| crystal | functional | remark | base-10 logarithm of the forward reaction rate constant in s⁻¹ at 200 °C | base-10 logarithm of the forward reaction rate constant in s⁻¹ at 300 °C | base-10 logarithm of the forward reaction rate constant in s⁻¹ at 400 °C | log10 of the reverse reaction rate per site in s⁻¹ at unit coverages and 300 °C | log10 of the reaction probability per gas-surface collision at 300 °C |
|---|---|---|---|---|---|---|---|
| SiI3N(CH3)2* dissociation to SiI2N(CH3)2* + I* over the hexagonal MoSi2(10-11) surface with Si termination | harmonic transition-state theory on rev-vdW-DF2 | this method missed its lab check on barriers; the surface itself rearranges | 10.9 | 11.2 | 11.5 | -1.8 | -0.4 |